Computed values

## YPdSn in P-62m
r2SCAN results
400–700 nm absorption cross section per volume of a sphere in water in the small-particle limit: 15 μm²/μm³
700–1350 nm absorption cross section per volume of a sphere in water in the small-particle limit: 8.4 μm²/μm³

## Ni2TaIn in P4/mmm
r2SCAN results
volume per atom: 15.0 Å3/atom

## Ta3W(PO4)6 in R3
r2SCAN+U results
per-atom electron population of the occupied O(2p) states: 5.0
VBM-referenced center of mass of the occupied O 2p partial DOS: -5.51 eV

## Cs2As2H5 in Cc
r2SCAN results
ΔHf: -0.20 eV per atom

## La3Au3Si2 in Cmcm
r2SCAN results
La 5d PDOS at EF (states/eV/La atom): 0.66
La 4f PDOS at EF (states/eV/La atom): 0.079
Au 5d PDOS at EF (states/eV/Au atom): 0.061
Si 3p PDOS at EF (states/eV/Si atom): 0.34

## C11H15Cl6NO3 in P21
r2SCAN+rVV10 shifted to the HSE06 gap results
refractive index for 589 nm light polarised parallel to the b-axis: 1.65
refractive index n for 589 nm light polarised normal to (001): 1.67
refractive index for 589 nm light polarised parallel to the a-axis: 1.70

## anti-ThCr2Si2-type Dy2BiO2
r2SCAN results
per-atom electron population of the occupied Dy(5d) states: 1.4
dysprosium 5d band centre (filled states only, Fermi level at zero): -4.62 eV
per-atom electron population of the occupied Bi(6s) states: 1.8
bismuth 6s band centre (filled states only, Fermi level at zero): -10.68 eV
per-atom electron population of the occupied Bi(6p) states: 3.7
bismuth 6p band centre (filled states only, Fermi level at zero): -2.05 eV

## Tl2CrF5 in P4/mmm
r2SCAN+U results
mh* (ab plane): 2.6 mₑ
c-axis hole effective mass: 3.8 mₑ

## Sr4As2O in P21/m
r2SCAN+rVV10 results
nearest-neighbour bond length d(Sr–O): 2.28 angstrom
nearest-neighbour bond length d(Sr–As): 3.05 angstrom

## CsNa2InBr6 in R3
r2SCAN+rVV10 results
conduction-band effective mass parallel to the ab plane: 0.70 mₑ
conduction-band effective mass along c: 1.2 mₑ

## CaFeAgP in P4/nmm
r2SCAN results
remark: metallic, and in good metals electrons carry most of the heat
Pugh's ratio B/G: 2.66
longitudinal sound velocity vL: 4.30 km s⁻¹
transverse acoustic velocity: 2.15 km s⁻¹
mean sound speed: 2.41 km s⁻¹
T_Debye: 269 K
minimum lattice thermal conductivity: 0.67 W/(m·K)

## BaCuSn2 in Cmmm
r2SCAN results
average imaginary part of the interband relative permittivity (800–2500 nm): 22

## Ga2Sn3 in I4/mmm
r2SCAN results
remark: elastically unstable
single-crystal elastic constant C11: 48.4 GPa
single-crystal elastic constant C12: 56.2 GPa
single-crystal elastic constant C13: 46.6 GPa
single-crystal elastic constant C33: 59.1 GPa
single-crystal elastic constant C44: 5.7 GPa
single-crystal elastic constant C66: 19.9 GPa

## CsBa2PaS5 in Immm
r2SCAN+rVV10 results
nearest-neighbour bond length d(Pa–S): 2.60 angstrom
nearest-neighbour bond length d(Ba–S): 3.09 angstrom
nearest-neighbour bond length d(Cs–S): 3.86 angstrom

## LiMg3Rh2 in P-3m1
r2SCAN results
R(450 nm): 51 %
R(550 nm): 61 %
R(633 nm): 65 %
R(650 nm): 66 %

## YMg14Ti in Pm
r2SCAN results
single-crystal elastic constant C46: -5.1 GPa